Within DFT-r2SCAN, the (110) facet of Ti3NbRu4 (space group P4/mmm, No. 123) (t_film = 6.5 Å) is found to have an E_surf of 2.64 J/m2.

The (110) facet of Nb2FePd (space group P4/mmm, No. 123) (t_film = 4.0 Å) was studied in DFT-PBEsol, where its E_surf equals 2.39 J/m2.

The (100) facet of WPt3 (space group Pmmn, No. 59) (t_film = 9.1 Å) was studied in EAM (force field), where its E_surf equals 1.99 J/m2.

Within vdW-DF, the (100) facet of In4AlAsSb4 (space group Imm2, No. 44) (t_film = 9.0 Å) (remark: doubtful: it includes the strain energy of another functional's geometry) is found to have an E_surf of 0.43 J/m2.

Within DFT-HSE06, the (110) facet of MgSc2Ir (space group Fm-3m, No. 225) (t_film = 9.4 Å) (remark: doubtful: it includes the strain energy of another functional's geometry) is found to have an E_surf of 1.38 J/m2.

Within DFT-HSE06, the (11-20) facet of Ba2PtAl2 (space group R-3m, No. 166) (t_film = 4.3 Å) (remark: doubtful: it includes the strain energy of another functional's geometry) is found to have an E_surf of 0.63 J/m2.

The (100) surface of IrO2 (space group P42/mnm) (4.5 Å film) was studied in MACE-MPA-0 (machine-learned potential), where its E_surf equals 1.62 J/m2.

Within DFT-HSE06, the (100) facet of SrScPd2Al (space group I-4m2, No. 119) (t_film = 6.4 Å) (remark: doubtful: it includes the strain energy of another functional's geometry) is found to have an E_surf of 1.03 J/m2.

Within EAM (force field), the (10-11) facet of Ag3Al4 (space group R-3m, No. 166) (t_film = 7.6 Å) is found to have an E_surf of 1.05 J/m2.

The (100) facet of LuCo2Ge2 (space group I4/mmm, No. 139) (t_film = 7.7 Å) was studied in DFT (LDA) (remark: doubtful: it includes the strain energy of another functional's geometry), where its E_surf equals 2.14 J/m2.

The (11-20) facet of Ba2PdSe (space group R-3m, No. 166) (t_film = 9.1 Å) was studied in SevenNet-l3i5 (machine-learned potential), where its E_surf equals 0.44 J/m2.

The (10-10) facet of WNi3 (space group P63/mmc, No. 194) (t_film = 8.7 Å) was studied in EAM (force field), where its E_surf equals 1.66 J/m2.